{"formula": "AlPd2SrZn", "sg": "I-4m2, No. 119", "xc": "GGA-PBEsol", "remark": "without LO-TO splitting", "highest optical phonon frequency at Γ [cm⁻¹]": 266}
{"formula": "C2H9N4O4As", "sg": "Cc, No. 9", "case": "pressurized to 1.5 GPa", "xc": "rVV10", "remark": "without LO-TO splitting", "highest optical phonon frequency at Γ [cm⁻¹]": 3414}
{"formula": "Al3NiY3Zn2", "sg": "P-62m, No. 189", "xc": "MACE-MPA-0 (machine-learned potential)", "remark": "without LO-TO splitting", "highest optical phonon frequency at Γ [cm⁻¹]": 272}
{"formula": "LuCuCoP2", "sg": "I-4m2", "xc": "PET-OMat-S (machine-learned potential)", "remark": "without LO-TO splitting", "highest optical phonon frequency at Γ [cm⁻¹]": 392}
{"formula": "AuBiIn2Sn", "sg": "P3m1, No. 156", "xc": "PET-OMat-S (machine-learned potential)", "remark": "without LO-TO splitting", "highest optical phonon frequency at Γ [cm⁻¹]": 121}
{"formula": "FeGaIrMn", "sg": "F-43m, No. 216", "xc": "SevenNet-0 (machine-learned potential)", "remark": "without LO-TO splitting", "highest optical phonon frequency at Γ [cm⁻¹]": 204}
{"formula": "NaAu2PO4", "sg": "I-42m", "xc": "SevenNet-0 (machine-learned potential)", "remark": "without LO-TO splitting", "highest optical phonon frequency at Γ [cm⁻¹]": 858}
{"formula": "L10 FeNi", "sg": "P4/mmm, No. 123", "case": "pressurized to 8 GPa", "xc": "SevenNet-0 (machine-learned potential)", "remark": "without LO-TO splitting", "highest optical phonon frequency at Γ [cm⁻¹]": 290}
{"formula": "B5AlSb3As3", "sg": "P3m1", "xc": "GGA-PBEsol", "remark": "without LO-TO splitting", "highest optical phonon frequency at Γ [cm⁻¹]": 672}
{"formula": "Ir2PtPd", "sg": "P4/mmm", "xc": "GGA-PBEsol", "remark": "without LO-TO splitting", "highest optical phonon frequency at Γ [cm⁻¹]": 208}
{"formula": "BSiTi3", "sg": "Cmcm, No. 63", "xc": "SevenNet-l3i5 (machine-learned potential)", "remark": "without LO-TO splitting", "highest optical phonon frequency at Γ [cm⁻¹]": 633}
{"formula": "Al4CuNi", "sg": "C2/m, No. 12", "xc": "PET-OMat-S (machine-learned potential)", "remark": "without LO-TO splitting", "highest optical phonon frequency at Γ [cm⁻¹]": 394}
{"formula": "As2CK2", "sg": "C2/m, No. 12", "xc": "MACE-MPA-0 (machine-learned potential)", "remark": "without LO-TO splitting", "highest optical phonon frequency at Γ [cm⁻¹]": 1001}
{"formula": "BiCa2O6Sb", "sg": "C2/m, No. 12", "xc": "SevenNet-l3i5 (machine-learned potential)", "remark": "without LO-TO splitting", "highest optical phonon frequency at Γ [cm⁻¹]": 650}
{"formula": "AlAs6GaIn4", "sg": "Cm, No. 8", "xc": "PET-MAD-S 1.6+D3(BJ) (machine-learned potential)", "remark": "without LO-TO splitting", "highest optical phonon frequency at Γ [cm⁻¹]": 343}
{"formula": "Ba2Li2S5U", "sg": "C2/m, No. 12", "xc": "GGA-PBEsol", "remark": "without LO-TO splitting", "highest optical phonon frequency at Γ [cm⁻¹]": 452}
{"formula": "CoGePdSi3", "sg": "R3m, No. 160", "xc": "MACE-MPA-0 (machine-learned potential)", "remark": "without LO-TO splitting", "highest optical phonon frequency at Γ [cm⁻¹]": 344}
{"formula": "Mn2NiPd", "sg": "P4/nmm, No. 129", "xc": "PET-OMat-S (machine-learned potential)", "remark": "not the ground state; without LO-TO splitting", "highest optical phonon frequency at Γ [cm⁻¹]": 301}
{"formula": "Ti4FeAu", "sg": "P4/mmm", "xc": "SevenNet-0 (machine-learned potential)", "remark": "without LO-TO splitting", "highest optical phonon frequency at Γ [cm⁻¹]": 258}
{"formula": "Cd2GaLiS4", "sg": "I-42m, No. 121", "xc": "MACE-MPA-0+D3(BJ) (machine-learned potential)", "remark": "without LO-TO splitting", "highest optical phonon frequency at Γ [cm⁻¹]": 371}
{"formula": "Fe2P2U", "sg": "P4/nmm, No. 129", "xc": "GGA-PBEsol", "remark": "without LO-TO splitting", "highest optical phonon frequency at Γ [cm⁻¹]": 465}
{"formula": "MoP2Ti", "sg": "P6_3/mmc, No. 194", "xc": "PET-OMat-S (machine-learned potential)", "remark": "without LO-TO splitting", "highest optical phonon frequency at Γ [cm⁻¹]": 419}
{"formula": "Be5Cd3Te8", "sg": "R3m, No. 160", "xc": "PET-MAD-S 1.6 (machine-learned potential)", "remark": "without LO-TO splitting", "highest optical phonon frequency at Γ [cm⁻¹]": 483}
{"formula": "RuTi", "sg": "Pm-3m, No. 221", "case": "in the TiCo lattice", "xc": "GGA-PBEsol", "remark": "without LO-TO splitting", "highest optical phonon frequency at Γ [cm⁻¹]": 290}
{"formula": "Mg7PbS6Se2", "sg": "P3m1, No. 156", "xc": "PET-MAD-S 1.6 (machine-learned potential)", "remark": "without LO-TO splitting", "highest optical phonon frequency at Γ [cm⁻¹]": 387}
{"formula": "antiperovskite AlCLu3", "sg": "Pm-3m, No. 221", "xc": "r²SCAN", "remark": "without LO-TO splitting", "highest optical phonon frequency at Γ [cm⁻¹]": 406}
{"formula": "Pt2S3Se3Sn", "sg": "P3m1, No. 156", "xc": "PET-MAD-S 1.6+D3(BJ) (machine-learned potential)", "remark": "without LO-TO splitting", "highest optical phonon frequency at Γ [cm⁻¹]": 340}
{"formula": "NdAuAl", "sg": "P-62m", "xc": "PET-OMat-S (machine-learned potential)", "remark": "without LO-TO splitting", "highest optical phonon frequency at Γ [cm⁻¹]": 238}
{"formula": "ILaO4Y2", "sg": "P4/mmm, No. 123", "xc": "MACE-MPA-0 (machine-learned potential)", "remark": "without LO-TO splitting", "highest optical phonon frequency at Γ [cm⁻¹]": 518}
{"formula": "Ba2CoCuN", "sg": "P4/mmm, No. 123", "xc": "HSE06", "remark": "without LO-TO splitting", "highest optical phonon frequency at Γ [cm⁻¹]": 762}
{"formula": "Al5As2N2P", "sg": "R3m, No. 160", "xc": "MACE-MPA-0 (machine-learned potential)", "remark": "without LO-TO splitting", "highest optical phonon frequency at Γ [cm⁻¹]": 701}
{"formula": "Co3Pt", "sg": "I4/mmm, No. 139", "xc": "MEAM (force field)", "remark": "without LO-TO splitting", "highest optical phonon frequency at Γ [cm⁻¹]": 236}